Computed values

With r2SCAN with HSE06 band edges, we obtain for an Er-for-Cu substitution in Cu3PSe2S2 in Pmn21, no. 31 (2a site at (0, 0.17, 0)) (remark: further charges may be stable; 4f levels left out) a trap level E_t − E_v (+/2+) of 0.64 eV, a trap depth E_c − E_t (+/2+) of 0.93 eV, a trap level E_t − E_v (0/+) of 0.79 eV and a trap depth E_c − E_t (0/+) of 0.79 eV. With HSE06, we obtain for Al_Zr in pyrochlore-type Zr2La2O7 a trap level E_t − E_v (2+/3+) of 1.31 eV and a trap depth E_c − E_t (2+/3+) of 4.30 eV. Calculations on Va_Bi in Bi3B5O12 in Pnma (growth environment most conducive to this defect, lattice site 4c (0.04, 0.25, 0.19)) with r2SCAN+rVV10 with HSE06 band edges yield an E_f(q = +1, E_F = E_VBM) of 4.33 eV, an E_f(q = 0, E_F = E_VBM) of 5.28 eV, an E_f(q = -2, E_F = E_VBM) of 7.29 eV and an E_f(q = -3, E_F = E_VBM) of 8.57 eV. With r2SCAN, we obtain for a small electron polaron in MgSe2O5 in Pbcn an energy gain of the trapped state over the delocalized state of 1.22 eV, a level position below the CBM of 3.02 eV, a strain energy of the distorted lattice of 1.80 eV and a hopping energy barrier E_hop of 0.62 eV. Calculations on K_Ba in Ta2BaO6 in P-31m with r2SCAN with HSE06 band edges yield a zero-phonon transition energy for electron capture by the q = 0 defect of 4.89 eV, a lattice relaxation energy for electron capture by the 0 charge state of 1.71 eV, a mean phonon energy ħω for electron capture at q = 0 of 54 meV, a lower bound on the electron–phonon coupling strength (Huang–Rhys S) for electron capture at defect charge 0 of 31.8, a classical barrier for electron capture by multiphonon emission at a center of charge 0 of 1.49 eV and a vertical emission energy for radiative electron capture by the 0 state of 3.18 eV. With r2SCAN with HSE06 band edges, we obtain for Va_S in BeAg2GeS4 in I-4 (growth conditions giving the lowest defect formation energy) a defect formation energy at mid-gap of 1.33 eV. With r2SCAN, we obtain for the (10-10) surface of ZnS in P63mc (ending in Zn5S5 over Zn6S6) a displacement of surface sulfur atoms away from the middle of the slab of 0.22 Å. Calculations on Gd_Ca in double perovskite WCa3O6 (Wyckoff 4e, x = 0.23, y = 0.06, z = 0.74) with HSE06 (remark: further charges may be stable) yield a 0–0 transition energy for hole capture starting from charge state 0 of 4.21 eV, a relaxation energy for hole capture in charge state 0 of 1.07 eV, an avg. phonon energy (h⁺ capture at q = 0) of 83 meV, a lower bound on the HR factor for hole capture at charge 0 of 12.9, a classical barrier for nonradiative hole capture in charge state 0 of 2.29 eV and a peak photon energy emitted if hole capture by the 0 charge state is radiative of 3.14 eV. With HSE06, we obtain for the F_i-C_O associate in low quartz (SiO2) (remark: C_O–F_i(+3) can rearrange into a lower defect; C_O–F_i(+3) may not be converged; C_O–F_i can rearrange into a lower defect; the host may rearrange around C_O–F_i(+3)) a metastable trap level E_t − E_v (2+/3+) of 1.77 eV and a metastable trap depth E_c − E_t (2+/3+) of 6.01 eV. With r2SCAN, we obtain for V2Mg2CuO8 in P21/c a NN V–O separation of 1.66 Å, a NN Cu–O separation of 1.94 Å and a NN Mg–O separation of 2.02 Å. Calculations on a (010)-oriented CrZnN2 surface in Pna21 (top layer CrZnN2, then CrZnN2 and N) with r2SCAN yield a work function φ of 4.24 eV. Calculations on neutral Va_Sn in Sn2Mn3 in Pnma (Wyckoff 4c, x = 0.44, y = 0.25, z = 0.1, tin-rich) with r2SCAN (remark: ends as Mn on Sn's site beside a vacancy of Mn) yield a formation enthalpy of 1.53 eV.